optB88-vdW gives ordered ZnS₀.₈Se₀.₂ (I4̄m2, #119) (+1.2% biaxial strain in the (001) plane) a CBM effective mass of 0.15 mₑ.

GGA-PBEsol predicts that ordered Hf₀.₂₅Zr₀.₂₅Ti₀.₅O₂ (Pm, #6) has a CBM effective mass of 1.65 mₑ.

r²SCAN gives ordered PbZr₀.₅Ti₀.₅O₃ (R3m, #160) (+0.5% biaxial strain in the (0001) plane) a CBM effective mass of 1.51 mₑ.

PBE+D3(BJ) predicts that KBiO2 (R-3m) has a CBM effective mass of 0.33 mₑ.